First-principles data

Formula & Symmetry & System & Functional & Remark & Result \\
\hline
a-GaZnO (Ga:Zn = 2:1) & - & Ga atom (with a share of the trapped electrons; neighbours O at 1.88, 1.99, 2.09 and 2.12 Å; nearest metal Ga at 2.52 Å; 2.5 Å from the defect) at interstitial H (charge -1; as a hydroxyl; nearest metals Ga at 2.4 Å, Ga at 2.5 Å, Ga at 2.6 Å, Ga at 2.8 Å and Zn at 3.0 Å) & HSE06 on r2SCAN geometries & such values missed their lab check; a learned potential made the glass; metals trap two of the electrons; includes a lasting rearrangement of the glass & ⁷¹Ga C_Q -23.8 MHz; quadrupolar asymmetry 0.38 \\
an extra Y atom in amorphous Ta39Al14N47 & - & relaxed from the largest voids, mean over sites & RPBE on r2SCAN geometries & the same calculation in r2SCAN missed its lab check; a learned potential made the glass; other atoms move most in some hops; single hops understate the barrier to diffusion & lowest single-hop migration barrier 1.74 eV; E_sol at the saddle point of the easiest hop, referenced to bulk Y 1.43 eV \\
polar Pca2_1 Hf0.5Zr0.5O2(001) slab between the Ti faces of two TiN(111) electrodes shorted together & - & 8 cation planes thick, ordered alloy, rock-salt TiN strained to fit the film, abrupt single-domain model, polarization counted from cubic fluorite, with Pt in place of the metal of the electrode's first plane at its top interface, polarized away from the top interface & r2SCAN+rVV10 & the same calculation in HSE06 missed its lab check; an electrode reconstructed; the film became distorted at an interface & n-type SBH (polarization away from the interface) 2.62 eV; Φn (P pointing toward the interface) 0.56 eV; EF − EV at the interface that the polarisation points away from 1.96 eV; p-type SBH (polarization into the interface) 4.01 eV \\
SiGe & F-43m, cubic & knocked-on silicon atom, bonded to 4 Ge, 144-atom cell at 0 K, kicked along [-1 0.15 0.55], 46° from pointing at a bonded neighbour, on a line that passes 1.1 Å from the Ge atom 4.5 Å ahead & r2SCAN molecular dynamics & not checked against measurements; may depend on the cell's size, as an interstitial ended nearer an image of its vacancy; the damage lies in a narrow window, as a stronger kick left none; from the kinematics of one head-on collision with a free atom & threshold Xe ion energy for any lasting displacement damage 48.9 eV; knock-on threshold Eth (incident electron energy, any stable defect) 284 keV \\
gas-phase protolysis of the tantalum complex Ta(N(CH3)2)5 by CH3OH to give Ta(N(CH3)2)4(CH3O) + HN(CH3)2 & - & - & ωB97M-V//ωB97X-D3(BJ) & this method missed its lab check on activation energies & 298 K activation enthalpy for the singlet channel measured from the separated-reactant asymptote -23.3 kJ mol⁻¹ \\
gaseous Te(NEt2)(OH) & - & name: (diethylamido)(hydroxo)tellurium & B2GP-PLYP-D3(BJ)//ωB97X-D3(BJ) & not checked against measurements; the ion is at best metastable & adiabatic IE 7.29 eV \\
Mn segregated to the (21-31) twin boundary of hcp Ru & - & substituting for Ru 3.5 Å from the boundary plane, one solute atom per 0.93 nm² & r²SCAN & this method missed its lab check & segregation energy from substitutional solution in bulk ruthenium (negative when the solute is bound) -0.17 eV \\
V_In near the Al2O3/In0.5Ga0.5As(001) interface (As-terminated In0.5Ga0.5As) & - & 2.3 Å into the In0.5Ga0.5As from interface 2, the lower As-terminated (001) face of In0.5Ga0.5As against Al2O3, at a site bonded to 4 As & r²SCAN & one site in one model; one charge is only metastable; the defect moves or rebonds away from this site; includes a wider rearrangement of the stack; the same calculation in HSE06 missed its lab check & trap energy ET − EV for the +1/-2 transition, with respect to the In0.5Ga0.5As valence band 0.58 eV; trap energy ET − EV for the -1/-2 transition, with respect to the In0.5Ga0.5As valence band 0.47 eV \\
bond-breaking step that turns adsorbed RuCl2 into adsorbed RuCl plus chlorine adatom on Al/Ru-terminated RuAl(110) & - & - & harmonic transition-state theory on rev-vdW-DF2 & this method missed its lab check on barriers; the barrier may be too low, as DFT didn't follow the whole path & log10 of the forward rate constant in s⁻¹ at 200 °C 8.0; log10 of the forward rate constant in s⁻¹ at 300 °C 8.8; log10 of the forward rate constant in s⁻¹ at 400 °C 9.3; log10 of the reverse reaction rate per site in s⁻¹ at unit coverages and 300 °C 6.0 \\
gas-phase reaction SiH(CH3)3 + PH3 → CH3SiH(CH3)PH2 + CH4 & - & - & transition-state theory with Eckart tunneling on CCSD(T)//ωB97X-D3(BJ) & the same calculation in ωB97M-V missed its lab check on rates & base-10 logarithm of the limiting high-pressure rate constant k∞ in cm³ molecule⁻¹ s⁻¹ at 100 °C -53.1; base-10 logarithm of the limiting high-pressure rate constant k∞ in cm³ molecule⁻¹ s⁻¹ at 200 °C -44.8; base-10 logarithm of the limiting high-pressure rate constant k∞ in cm³ molecule⁻¹ s⁻¹ at 300 °C -39.2; base-10 logarithm of the limiting high-pressure rate constant k∞ in cm³ molecule⁻¹ s⁻¹ at 400 °C -35.3 \\
bare Cu(100) surface & - & surface Cu atom (bonded to 8 Cu, and to Si of the adsorbate; level with the adsorbate-free surface's top heavy atom) beside reacted SiCl4 (split into Cl3Si (on Cu) and Cl (on Cu)), coverage 0.99 per nm² & r2SCAN+rVV10 & other products may be lower & shortest Cu–Cu bond 2.45 Å; largest bond length d(Cu–Cu) 2.58 Å; copper–silicon bond distance to the adsorbate 2.21 Å \\
hydroxylated bixbyite In2O3(111), with 3.4 bridging OH per nm² & - & reaction O-H* + SiCl4 → O-SiCl3* + HCl (first ligand exchange), 1.78 nm² cell & HSE06-D3(BJ)//r2SCAN+rVV10 & r2SCAN+rVV10 missed its lab check on barriers; a barrierless path may exist; a higher saddle may lie on the way; the saddle covers only a later part of the step; the saddle covers only part of the step & ΔE‡_rev (adsorbed products → TS) 0.01 eV \\
TiAlN2 & I4_1/amd, tetragonal & vacancy-assisted diffusion of substitutional Os on N sites, an ordered alloy & r²SCAN & this method missed its lab check & Q at fixed vacancy concentration 2.31 eV \\
(0001) surface of AlN, hydrogen-terminated away from the reaction site & - & reaction Cl* + H* → HCl(g) (recombinative desorption) at two neighbouring top atoms (Al-Cl and Al-H), H on three top atoms in four, 1.00 nm² cell & RPBE//r2SCAN+rVV10 & not checked against measurements & energy of reaction to the separated products 3.47 eV \\
an As vacancy near the interface of pseudomorphic In0.5Ga0.5P on GaAs(001) & - & 2.1 Å into the GaAs from interface 1, at a site bonded to 4 Ga & HSE06 & one site in one model; shallow levels aren't counted; the defect moves or rebonds away from this site & lowest-energy charge state with the Fermi level at the GaAs valence band edge 1 e; lowest-energy charge state with the Fermi level at the GaAs CBM -3 e \\
3C-SiC & F-43m & B on Si's site next to B on Si's site, 3C polytype, charge -1, spin 1/2, about Cs symmetry, nucleus: B with 3 C at 1.65 to 1.66 Å, part of the defect, 2.48 Å from the atom with the most spin & r2SCAN on HSE06 geometries & - & nuclear quadrupole coupling constant of ¹¹B 3.73 MHz; ∫(ρ↑ − ρ↓) dV over the atom's Voronoi cell 0.047 electrons \\
the reactant complex of the gas-phase protolysis YCl3 + N2H4 → Y(NH2NH)Cl2 + HCl & - & singlet & ωB97X-D3(BJ) & - & length of the Y–Cl bond that is cleaved in the reaction 2.49 Å; Mayer bond index of the Y-Cl bond that the reaction cleaves 0.89; length of the H–N bond that is cleaved in the reaction 1.02 Å; Mayer bond index of the H-N bond that the reaction cleaves 0.95; Y–N distance (bond formed in the reaction) 2.46 Å; Mayer bond order of the Y–N bond formed in the reaction 0.52 \\
anatase TiO2/SiO2 (100) superlattice & - & 2 and 2 cation planes in turn, stress-free, space group P2/m, the ideal anatase cell's axes, single domain at 0 K and fixed strain & LDA & the same calculation in r2SCAN+rVV10 missed its lab check & mean static dielectric constant ε0 15.8; cross-plane static dielectric constant κ 11.7; static relative permittivity along the a axis 11.7; εb(0) 21.8; zero-frequency relative permittivity for E ∥ c 14.1 \\
Si dangling bond backed by two Si and one O near the SiO2/Si0.75Ge0.25(001) interface, with the Si0.75Ge0.25 strained to Si & - & 0.7 Å into the Si0.75Ge0.25 from interface 2, total charge +1, reaction: Si-H → bare Si + H on a nearby anion & r²SCAN & one path at one site in one model; the end is hardly a minimum; the same calculation in HSE06 missed its lab check & reverse barrier 0.00 eV \\
cubic Y2O3 & Ia-3 & Hf on Y's site next to interstitial H, charge 0, C1 symmetry, local vibrational mode: the 2nd highest of 3 & PBEsol at r2SCAN's lattice & - & harmonic wavenumber 1054 1/cm \\
a-InGaO (In:Ga = 1:5) & - & O atom (bonded to 3 Ga; 3.65 Å from the defect) at an O vacancy holding one H (charge -1; as H on metal; the missing O was bonded to 3 Ga; nearest metals Ga at 1.8 Å, Ga at 1.8 Å, Ga at 2.0 Å, Ga at 3.3 Å and Ga at 3.6 Å) & HSE06 on r2SCAN geometries & such values missed their lab check; a learned potential made the glass; metals trap two of the electrons, and in HSE06 such forms are almost never as stable as charge +1 & ¹⁷O quadrupole coupling constant (C_Q) 6.94 MHz \\
polar orthorhombic (Pca21) HfO2 with La on 3.12% of the cation sites and H on 1.56% of the anion sites & - & stress-free, one quasi-random Hf31LaO63H cell, uniform polarization reversal with the polar and spacer layers swapping roles & r²SCAN & the same calculation in r2SCAN+rVV10 missed its lab check; another path to the same state is lower; real films switch at far lower fields & homogeneous-switching coercive field from the path's steepest slope, forward 16.5 MV/cm; intrinsic coercive field for backward switching, from the steepest slope of the energy path 13.9 MV/cm \\
rutile GeO2 & P42/mnm & interstitial Ar & DD-RSH-CAM & the carriers may be the host's own; a lower state may be missing; the guest may have taken a host atom's site; the host's gap may be too wide; this method missed its lab check & (2+/0) charge transition level above the VBM 3.35 eV; (2+/0) charge transition level below the CBM 1.84 eV \\
the reaction Co(Me-amd)2(g) + 2 SiH4(g) → CoSi2(s) + C2H4(g) + C2H2(g) + 4 HCN(g) + 8 H2(g) & - & Me-amd: N,N'-dimethylacetamidinate & rev-vdW-DF2 & this method missed its lab check, putting depositions too far uphill & ZPE-uncorrected reaction energy (electronic energies only) 7.26 eV; free energy of reaction, ΔGr, at 200 °C and a partial pressure of 1 bar for each gas -1.05 eV; free energy of reaction, ΔGr, at 300 °C and a partial pressure of 1 bar for each gas -2.48 eV; free energy of reaction, ΔGr, at 400 °C and a partial pressure of 1 bar for each gas -3.93 eV \\